First-principles data

r²SCAN gives Fe$_{14}$AlSi in No. 123 a B$_{0}$ of 171 GPa.
r2SCAN+rVV10 gives B$_{2}$PoF$_{6}$ in No. 144 a B$_{0}$ of 8 GPa.
r2SCAN+U predicts that Y8CdMn7O24 in P-1 has a B$_{0}$ of 174 GPa.
r²SCAN predicts that LuMo(PO$_{4}$)$_{3}$ in No. 148 has a B$_{0}$ of 51 GPa.
r²SCAN predicts that LaAlTeO6 in P-31c has a B$_{0}$ of 150 GPa.
r2SCAN+rVV10 gives HgBeS$_{2}$ in No. 122 a B$_{0}$ of 79 GPa.
r2SCAN+D4 predicts that YSiTe3 in R-3 has a B$_{0}$ of 21 GPa.
r²SCAN gives Zr$_{5}$Pb$_{4}$ in No. 193 a B$_{0}$ of 103 GPa.